[GGA-PBEsol] Ru2CuAl3 (Cmmm): DOS near EF (about ±0.2 eV) = 0.319 states/eV per atom, Voigt–Reuss–Hill shear modulus = 102.5 GPa, E_VRH = 260.1 GPa, Poisson's ratio (Voigt–Reuss–Hill average) = 0.269, polycrystalline longitudinal sound velocity = 6.643 km/s, aggregate shear-wave velocity VS = 3.733 km/s
[r2SCAN+rVV10+SOC] MgAu2SiSe4 (Pmn21) (remark: doubtful): reciprocal of the direction-averaged inverse hole effective mass = 0.588 m_0